Simulation summary

1. Tl2Ca2O5 (space group Cmc21): HSE06 calculated lowest direct bandgap 2.32 eV, calculated E_gap with SO coupling 2.07 eV, calculated min. direct gap (incl. SOC) 2.32 eV
2. C16H12K2O6 (space group P21/c): r2SCAN+rVV10 C44 8.0 GPa, C55 10.8 GPa, C66 11.3 GPa, C15 9.0 GPa, C25 1.9 GPa, C35 -6.0 GPa
3. Hf2CrB2 (space group P4/mbm): r²SCAN N(E_F) including spin-orbit coupling 0.40 per eV per atom, cohesive energy with SOC 6.18 eV atom⁻¹
4. Tl4MoF7 (space group C2/m): r2SCAN+U electron density-of-states effective mass 2.4 m0, N_c at 300 K 9.1e+19 cm^-3, CB1–CB2 separation within the CBM spin channel 0.01 eV, hole effective mass 21 m0, density of states effective mass of holes 12 m0, effective density of states for holes at T = 300 K 1.1e+21 cm^-3
5. NbOIBrCl (space group C2): r2SCAN+rVV10 electron effective mass in a direction tilted 12 degrees from the c axis 4.8 m0, electron effective mass along [010] 8.1 m0, electron eff. mass (12° off the (100) normal) 9.8 m0
6. CaIn2Sb (space group I-4m2): r2SCAN+rVV10 resistivity–mean free path product along the worst axis 20.2 ×10⁻¹⁶ Ω m²
7. La6AsS5 (space group C2/m): r2SCAN+rVV10 ΔH_f -2.37 eV atom⁻¹
8. Nb5Rh6Ga (space group Immm): r²SCAN C44 115 GPa, C55 118 GPa, C66 105 GPa
9. BiPt2Te3 (space group P-3m1): HSE06 calculated E_gap with SO coupling 0.00 eV
10. BaLaMg2Ru (space group P4/mmm): r²SCAN electric field gradient V_zz at Ru 17.3 ×10²¹ V/m², quadrupole asymmetry parameter for ruthenium 0.00, Ru quadrupolar coupling constant C_Q (absolute value) 192 MHz, highest Ru NQR frequency 57.7 MHz
11. CsTh2(PO4)3 (space group C2/c): r²SCAN ΔH_f -3.13 eV atom⁻¹
12. Sc2PuS4 (space group Cmcm): r²SCAN absolute local spin moment on Pu including SOC 4.79 μB
13. Au6GaGe (space group P-1): r²SCAN reflectivity (450 nm) 63 %, reflectivity (550 nm) 66 %, reflectivity (633 nm) 67 %, reflectivity (650 nm) 68 %
14. Rb2K4AuO (space group P1): r²SCAN resistivity–mean free path product along the worst axis 70.5 ×10⁻¹⁶ Ω m²
15. Y3CBi (space group Cmmm): r²SCAN lightness in the CIE L*a*b* color space 68, CIELAB a* 2, b* value -1, CIELAB chroma 3
16. C3H10Cl2N2Pd (space group Pbcm): r2SCAN+rVV10 average net Bader charge per N atom -1.07 e, average net Bader charge per H atom 0.20 e, average net Bader charge per Pd atom 0.68 e, average net Bader charge per C atom 0.22 e, average net Bader charge per Cl atom -0.60 e
17. HgAlCl4 (space group P-1): r2SCAN+rVV10 electric field gradient V_zz at Al 1.40 ×10²¹ V/m², quadrupole asymmetry parameter for aluminum 0.17, Al quadrupolar coupling constant C_Q (absolute value) 4.97 MHz, highest Al NQR frequency 1.48 MHz
18. C14H12F2N2O3 (space group P-1): r2SCAN+rVV10 electron density-of-states effective mass 13 m0, N_c at 300 K 1.2e+21 cm^-3, energy of the next conduction band above the lowest one 0.10 eV, hole effective mass 25 m0, density of states effective mass of holes 14 m0, effective density of states for holes at T = 300 K 1.3e+21 cm^-3
19. MgTiPdIn (space group P4mm): r²SCAN electric field gradient V_zz at In -4.97 ×10²¹ V/m², quadrupole asymmetry parameter for indium 0.00, In quadrupolar coupling constant C_Q (absolute value) 92.8 MHz, highest In NQR frequency 15.5 MHz
20. ordered Hf0.5Zr0.5Si (space group P21/m): r²SCAN volume per atom 17.3 Å3/atom
21. C16H12N2O4PbS (space group P-1): r2SCAN+rVV10 band gap pressure coefficient -78.7 meV/GPa, calculated V(dE_g/dV) 1.39 eV, calculated a_V (lowest direct gap) 1.01 eV, K 17.6 GPa
22. La2AsN (space group P2/c): r2SCAN+rVV10 C44 29.6 GPa, C55 38.4 GPa, C66 10.4 GPa, C15 -7.4 GPa, C25 1.0 GPa, C35 3.6 GPa
23. ordered ScGa0.2Al0.8 (space group P4/mmm): r²SCAN Al 3p orbital occupancy per atom 2.4, band center ε_3p − E_F of occupied Al states -2.78 eV
24. LaSc2NiRh2Sn3 (space group Amm2): r²SCAN electric field gradient V_zz at Rh 15.3 ×10²¹ V/m², quadrupole asymmetry parameter for rhodium 0.15
25. ScTaMn4 (space group R3m): r²SCAN N(E_F) 0.55 per eV per atom
26. Mg3Pt3In (space group R-3m): r²SCAN imaginary part of the interband dielectric function at 3 eV 8.3, imaginary part of the interband dielectric function at 5 eV 4.6
27. CsPbLaO3 (space group P21/m): r2SCAN+rVV10 shifted to the HSE06 gap n(0) 2.09, ε_inf 4.35, 589 nm refractive index 2.16, birefringence Δn at long wavelengths 0.108, birefringence value (Δn) at λ = 589 nm 0.120, Abbe coefficient 21
28. Cu6TaNbTe8 (space group P-4m2): r2SCAN+rVV10 electron density-of-states effective mass 1.2 m0, N_c at 300 K 3.2e+19 cm^-3, energy of the next conduction band above the lowest one 0.07 eV, hole effective mass 0.56 m0, density of states effective mass of holes 1.2 m0, effective density of states for holes at T = 300 K 3.2e+19 cm^-3
29. CaGa2(SeO3)4 (space group P-1): r2SCAN+SOC energy separation of the spin-split valence bands 0.00 meV, spin-splitting parameter α of the valence band 0.00 eV Å, conduction band spin-splitting energy 0.00 meV, spin-splitting parameter α of the conduction band 0.00 eV Å
30. K2Sn2Se5 (space group C2/c): HSE06 calculated lowest direct bandgap 1.85 eV, calculated E_gap with SO coupling 1.68 eV, calculated min. direct gap (incl. SOC) 1.83 eV
31. VCrAlC (space group R3m): r²SCAN V 3d orbital occupancy per atom 3.9, band center ε_3d − E_F of occupied V states -2.57 eV, Cr 3d orbital occupancy per atom 5.1, band center ε_3d − E_F of occupied Cr states -2.60 eV, Al 3p orbital occupancy per atom 2.3, band center ε_3p − E_F of occupied Al states -3.60 eV
32. MgCuGa2 (space group R3m): r²SCAN ΔH_f -0.12 eV atom⁻¹